Calculations on Ti4C3N (R-3m) ((0001) biaxial strain, ε = -1.2%) with DFT (PBEsol) yield a lattice parameter a of 2.987 angstrom, a c lattice constant of 29.77 angstrom, a ρ of 5.231 g/cc, an average nearest-neighbor distance of 2.110 angstrom, a shortest N–X distance (X in the first shell) of 2.134 angstrom and a maximum distance from N to its first-shell neighbors of 2.134 angstrom.